Simulation summary

Heusler MnPd2Sb by r²SCAN => crystallographic density Dx 9.66 g/cc, formation energy with respect to competing phases 40 meV/atom, cohesion energy 3.93 eV/atom, density of states at the Fermi level 0.33 per eV per atom
Ta3Rh (Pm-3n), (211) surface by GGA-PBEsol => work function φ 4.2 eV